## CaY$_5$ (Cm, no. 8)
DFT (r2SCAN) results
d ln μ/d ln V of the magnetic moment μ: -0.10
bulk modulus: 36.1 GPa

## C$_4$H$_{16}$Cl$_2$N$_2$O$_{10}$ (P2$_1$/c, no. 14)
r2SCAN+rVV10 results
effective hole mass along a direction tilted 13° from the normal to the b–c plane: 35 m0
hole effective mass along the b axis: 47 m0

## Rh$_3$Pt$_2$B$_2$ (C2/m, no. 12)
DFT (r2SCAN) results
magnetic moment per atom: 0.07 μB per atom

## NaGd3Ti2Sb2O14 (C2/m)
hybrid DFT (HSE06) results
calculated minimum vertical gap between the valence and conduction bands: 4.11 eV
calculated E$_g$^SOC: 4.06 eV

## KCoI$_3$ (P6$_3$/mmc, no. 194)
r2SCAN+U+rVV10 results
electron mass m* in the basal (ab) plane: 14 m0
electron mass parallel to the c-axis: 7.9 m0

## BaMgPdGe2 (I-4m2)
DFT (r2SCAN) results
σ$_{abs}$/V for a small spherical nanoparticle in water at λ = 400–700 nm: 19 μm²/μm³
σ$_{abs}$/V for a small spherical nanoparticle in water at λ = 700–1350 nm: 10 μm²/μm³

## Nb$_5$Mo$_4$Au (P4/mmm, no. 123)
DFT (r2SCAN) results
dip position in the reflection spectrum: 390 nm
reflectivity at the dip wavelength: 53 %

## HfPdPt$_2$ (P4/mmm, no. 123)
DFT (r2SCAN) results
Drude plasma energy ħΩ_p: 2.51 eV
rms Fermi velocity ⟨v_F²⟩^(1/2): 6.87 ×10⁵ m/s
bulk resistivity × electron mean free path: 63.3 ×10⁻¹⁶ Ω m²
lowest Drude plasma frequency: 2.46 eV
largest principal value of ω$_p$: 2.59 eV
resistivity–mean free path product along the best axis: 56.0 ×10⁻¹⁶ Ω m²

## SrPtAl$_2$ (Cmcm, no. 63)
DFT (r2SCAN) results
N(E$_F$): 0.45 per eV per atom

## K$_3$AgMgCl$_6$ (R$\bar{3}$m, no. 166)
r2SCAN+rVV10 results
average atomic basin volume of potassium from Bader analysis: 22.0 Å³
average atomic basin volume of silver from Bader analysis: 20.4 Å³
average atomic basin volume of magnesium from Bader analysis: 5.4 Å³
average atomic basin volume of chlorine from Bader analysis: 33.4 Å³

## K$_3$(SeO$_4$)F (I4/mcm, no. 140)
DFT (r2SCAN) results
E$_{hull}$: 0.0 meV atom⁻¹
cohesion energy: 3.78 eV/atom
density: 3.06 g/cm^3

## CaFeSn3 (I4mm)
DFT (r2SCAN) results
magnetic polarization J: 0.17 T
spin polarisation P(E$_F$): -33 %